Computed values

r2SCAN meta-GGA run on Au3Ba6Bi (P21/m) finished: field gradient Vzz (Bi) = -11.8 ×10²¹ V/m², field gradient's asymmetry (Bi) = 0.25, quadrupole coupling size (Bi) = 120 MHz, highest NQR line (Bi) = 19.9 MHz
r2SCAN meta-GGA run on B5Be2O11Y (Pna21) finished: elastic constant (C11) = 188 GPa, elastic constant (C12) = 73.0 GPa, elastic constant (C13) = 86.8 GPa, elastic constant (C22) = 266 GPa, elastic constant (C23) = 52.9 GPa, elastic constant (C33) = 171 GPa
r2SCAN meta-GGA run on GaNi14W (P4/mmm) finished: field gradient Vzz (W) = -5.25 ×10²¹ V/m², field gradient's asymmetry (W) = 0.00, field gradient Vzz (Ga) = -0.60 ×10²¹ V/m², field gradient's asymmetry (Ga) = 0.00, quadrupole coupling size (Ga) = 2.48 MHz, highest NQR line (Ga) = 1.24 MHz
r2SCAN+U+rVV10 run on Br9K3Ti2 (P21) finished: nearest neighbours (Ti–Br) = 2.49 Å, nearest neighbours (K–Br) = 3.31 Å
r2SCAN+rVV10 run on Pt2Se6Sn (C2/m) finished: elastic constant (C46) = 5.4 GPa
r2SCAN meta-GGA run on Al4FePt2 (R-3m) finished: electrons per atom (filled shells, Fe 3d) = 6.9, band centre from the Fermi level (filled shells, Fe 3d) = -2.27 eV, electrons per atom (filled shells, Pt 5d) = 9.0, band centre from the Fermi level (filled shells, Pt 5d) = -4.67 eV, electrons per atom (filled shells, Al 3p) = 2.2, band centre from the Fermi level (filled shells, Al 3p) = -4.28 eV
r2SCAN meta-GGA run on Al16Ru7Sc6 (Fm-3m) finished: unscreened plasma energy of free electrons = 2.56 eV, lowest plasmon = 18.53 eV, plasmonic quality −ε1/ε2 at 633 nm = 0.26, sunlight absorbed by an opaque piece = 41 %, daylight through a 10 nm film = 33 %, mean interband ε2 from 800 to 2500 nm = 46
r2SCAN meta-GGA run on LiO8V3 (P21/m) finished: nearest neighbours (V–O) = 1.60 Å, nearest neighbours (Li–O) = 2.05 Å